Calculated properties

Calculations on a (100)-cut slab of Au₃CuIn (around 8 Å in thickness, indices relative to the ordered structure's axes) with LDA yield a density of states within about 0.2 eV of the Fermi level of 0.344 states/eV per atom. Calculations on the (001) surface of Ti6CoCu5 [C2/m] (12.6 Å film) with LDA yield a magnetic moment of 0.0 μB per atom. Calculations on the point defect V_Ta⁰ (site 3 of 3) in Ta₃Nb₂TiC₆ [P1] (pure-element reservoirs, 24-atom supercell) with r2SCAN+D3(BJ)-ATM (remark: doubtful: it includes the strain energy of another functional's geometry) yield a formation energy of 5.6 eV. With r2SCAN+rVV10, we obtain for rock-salt TaC a density of states within about 0.2 eV of the Fermi level of 0.296 states/eV per atom and a mean Fermi velocity of 10.18 10⁵ m/s. Calculations on the point defect Pd_Ga in wurtzite GaP (1 out of 18) with r²SCAN yield a lattice constant a of 3.839 Å, a lattice constant c of 6.337 Å, a mean distance from the doped site to its 4 nearest neighbours of 2.347 Å and a change in volume per atom of -0.165 %. Calculations on the point defect H_O in anatase TiO₂ [I4₁/amd] (12.5% H doping) with r2SCAN+rVV10 yield a net spin moment of the cell of 0.967 μB and a largest spin moment on one atom of 0.237 μB. Calculations on the point defect Ag_Ni in MnPdNiAu [I4̄m2] (1 out of 8) with vdW-DF2 yield a density of states within about 0.4 eV of the Fermi level of 0.799 states/eV per atom, a spin polarisation near the Fermi level of 2.25 % and a largest spin moment on one atom of 3.905 μB. Calculations on the point defect Mo_Nb in TaNbC₂ [P4/nmm] (1 out of 8) with GGA-PBEsol yield a density of states within about 0.4 eV of the Fermi level of 0.344 states/eV per atom. With SevenNet-l3i5 (machine-learned potential), we obtain for the point defect C_Se (site 1 of 4) in 4Ha-TaSe₂ (1 out of 32) (remark: doubtful: it includes the strain energy of another functional's geometry) a substitution energy of 3.3 eV. Calculations on CaZrIr₂ (110) [P4/mmm] (9.1 Å thin film) with HSE03 (remark: doubtful) yield a density of states within about 0.2 eV of the Fermi level of 0.645 states/eV per atom. Calculations on Bi substituting for Ge in La4Ge3 [I-43d] (1 in 12) with r²SCAN (remark: doubtful) yield a density of states within about 0.4 eV of the Fermi level of 0.545 states/eV per atom. Calculations on B substituting for Zn (site 1 of 3) in CdZn3Se4 [Cm] (1 in 12) with r²SCAN yield a substitution energy of 3.8 eV. Calculations on LaPu₂B₆C₃ [R3̄m] with LDA (remark: not the ground state; doubtful: it includes the strain energy of another functional's geometry) yield an energy of mixing from PuB2C and LaB2C in the R-3m structure of -4.571 meV/atom. Calculations on the point defect Mo_Nb in NbCu₂ [P6/mmm] (1 out of 12) with r²SCAN yield a lattice constant a of 4.254 Å, a lattice constant c of 2.570 Å, a mean distance from the doped site to its 14 nearest neighbours of 2.725 Å and a change in volume per atom of -0.453 %. Calculations on the (100) surface plane of dreyerite (BiVO₄) (7.3 Å thin film) with r²SCAN yield a surface energy of 0.3 J/m². Calculations on ZrSiO₄ [Pmn2₁] with WC (remark: doubtful: it includes the strain energy of another functional's geometry) yield a formation energy of -2.8 eV per atom. Experimentally, ZrSiO4 (zircon, I41/amd) has a formation enthalpy of -2033.4 kJ/mol, or -3.5125 eV/atom.